Mo at the Σ5 (210)[001] symmetric tilt grain boundary in fcc Cu, most stable site, one solute atom per 0.86 nm² by r2SCAN meta-GGA -> distance from the Mo solute to the nearest Cu atom 2.63 Å, net Bader charge of the Mo solute 0.62 e, Hirshfeld-partitioned magnetic moment of solute Mo 1.40 Bohr magnetons, Mo solute Voronoi volume 14.0 Å³